[r2SCAN] (1 1 0)-oriented WMo2Cr surface [P4mm], 4.3 Å thick layer: surface energy = 3.05 J/m²